Simulation summary

[r2SCAN+rVV10] unsupported MgO(100) film (NaCl structure, Fm-3m, 8 cation layers), (2×2) surface cell of 35 Å², 4 HF adsorbed per side (remark: not checked against measurements; sensitive to the arrangement of H): magnitude of the difference between its faces' vacuum levels = 0.00 eV, change in ionisation energy from the bare film (from the bulk band edge, mean of both faces) = 0.02 eV